Simulation summary

* the gas-phase ion-pair formation e⁻ + InMe2(NEt2) → InMe(NEt2)⁺ + CH3⁻ + e⁻: ωB97M-V//ωB97X-D3(BJ) (remark: not checked against measurements) 0 K thermochemical threshold energy 8.37 eV
* EI fragmentation IrCl₂(NH₂) + e⁻ → [NH₂]⁺ + IrCl₂ + 2e⁻ (gas phase): B2GP-PLYP-D3(BJ)//ωB97X-D3(BJ) (remark: not checked against measurements) 0 K thermochemical threshold energy 13.94 eV
* gas-phase dissociative ionization e⁻ + PCl2(OEt) → PCl2 + OEt⁺ (rearranged) + 2 e⁻: ωB97M-V//ωB97X-D3(BJ) (remark: not checked against measurements) 0 K thermochemical threshold energy 10.02 eV
* electron-impact dissociative attachment of SiHClI gas forming SiClI and H⁻: B2GP-PLYP-D3(BJ)//ωB97X-D3(BJ) (remark: not checked against measurements) 0 K thermochemical threshold energy 1.53 eV
* gas-phase dissociative electron attachment e⁻ + ZnMeF → ZnMe + F⁻: ωB97M-V//ωB97X-D3(BJ) (remark: not checked against measurements) 0 K thermochemical threshold energy 2.19 eV
* gas-phase ion-pair formation e⁻ + GaH2(OMe) → GaH2⁺ + OCH3⁻ + e⁻: r2SCAN-D4//ωB97X-D3(BJ) (remark: not checked against measurements) 0 K thermochemical threshold energy 9.57 eV
* gas-phase dissociative ionization e⁻ + ZnMe2(thf) → ZnMe(thf) + CH3⁺ + 2 e⁻, thf: tetrahydrofuran: ωB97M-V//ωB97X-D3(BJ) (remark: not checked against measurements) 0 K thermochemical threshold energy 12.98 eV
* gas-phase dissociative electron attachment e⁻ + NHMe → CH2=NH + H⁻, parent molecule: methylaminyl radical: ωB97M-V//ωB97X-D3(BJ) (remark: not checked against measurements) 0 K thermochemical threshold energy 0.56 eV
* gas-phase dissociative ionization e⁻ + ZnMe(SiMe3) → Zn(SiMe3)⁺ + CH3 + 2 e⁻: PBE0-D3(BJ)//ωB97X-D3(BJ) (remark: not checked against measurements) 0 K thermochemical threshold energy 8.79 eV
* gas-phase dissociative electron attachment e⁻ + InMe2(CH2Ph) → InMe(CH2Ph)⁻ + CH3: B2GP-PLYP-D3(BJ)//ωB97X-D3(BJ) (remark: not checked against measurements) 0 K thermochemical threshold energy 0.94 eV
* gas-phase electron-impact dissociative ionization C₃F₆ + e⁻ → F⁺ + CF₂CFCF₂ + 2e⁻, parent molecule: hexafluoropropene: CCSD(T)//ωB97X-D3(BJ) 0 K thermochemical threshold energy 22.44 eV
* gas-phase DEA channel InCl₂(NH₃) + e⁻ → InCl₂⁻ + NH₃: r2SCAN-D4//ωB97X-D3(BJ) (remark: not checked against measurements) 0 K thermochemical threshold energy -2.28 eV
* ion-pair production in the gas phase (e + TaH₃ → TaH₂⁺ + H⁻ + e): PBE0-D3(BJ)//ωB97X-D3(BJ) (remark: not checked against measurements) 0 K thermochemical threshold energy 9.93 eV
* gas-phase dissociative ionization e⁻ + Mo(allyl)(CO) → Mo(CO) + allyl⁺ + 2 e⁻: PBE0-D3(BJ)//ωB97X-D3(BJ) (remark: not checked against measurements; a ground state's spin is unsure) 0 K thermochemical threshold energy 11.05 eV
* the gas-phase ion-pair formation e⁻ + nBuOH → nPr⁺ (rearranged) + CH2OH⁻ + e⁻, parent molecule: 1-butanol: PBE0-D3(BJ)//ωB97X-D3(BJ) (remark: not checked against measurements) 0 K thermochemical threshold energy 11.08 eV
* dissociative electron attachment to gas-phase GaOI yielding GaO⁻ + I: ωB97M-V//ωB97X-D3(BJ) (remark: not checked against measurements) 0 K thermochemical threshold energy -0.14 eV
* dissociative ionization of gas-phase AlF₂Br by electron impact to give AlF₂⁺ + Br + 2e⁻: B2GP-PLYP-D3(BJ)//ωB97X-D3(BJ) (remark: not checked against measurements) 0 K thermochemical threshold energy 12.89 eV
* gas-phase dissociative ionization e⁻ + Si(OMe)3(StBu) → Si(OMe)3⁺ + StBu + 2 e⁻: ωB97M-V//ωB97X-D3(BJ) (remark: not checked against measurements) 0 K thermochemical threshold energy 10.11 eV
* ion-pair production in the gas phase (e + NbCl₅(CO) → NbCl₄(CO)⁺ + Cl⁻ + e): ωB97M-V//ωB97X-D3(BJ) (remark: not checked against measurements) 0 K thermochemical threshold energy 7.03 eV
* gas-phase dissociative electron attachment e⁻ + Si(OH)(OtBu) → Si(OH) + OtBu⁻: PBE0-D3(BJ)//ωB97X-D3(BJ) (remark: not checked against measurements) 0 K thermochemical threshold energy 2.97 eV
* gas-phase dissociative electron attachment e⁻ + SnH(OMe)2 → SnH(OMe)⁻ + OCH3: ωB97M-V//ωB97X-D3(BJ) (remark: not checked against measurements) 0 K thermochemical threshold energy 0.82 eV
* dissociative electron attachment to gas-phase CHF₃ yielding CF₃⁻ + H: r2SCAN-D4//ωB97X-D3(BJ) (remark: not checked against measurements) 0 K thermochemical threshold energy 2.76 eV
* gas-phase dissociative ionization e⁻ + Ga(vinyl) → Ga⁺ + C2H3 + 2 e⁻: r2SCAN-D4//ωB97X-D3(BJ) (remark: not checked against measurements) 0 K thermochemical threshold energy 9.02 eV
* Ru⁺ production in the gas phase through e⁻ + RuI → Ru⁺ + I + 2e⁻: PBE0-D3(BJ)//ωB97X-D3(BJ) (remark: not checked against measurements; includes a large, rough spin-orbit shift; an atom's spin-orbit lowering may be too small) 0 K thermochemical threshold energy 9.89 eV